Calculated properties

Calculations on Bi2SSe2 (C2/m) with GW (G₀W₀@r²SCAN) yield a calculated Eg (direct) of 1.076 eV.
With r²SCAN+rVV10, we obtain for HfPtS4 (P1) (at 3 GPa) a calculated Eg (direct) of 0.907 eV.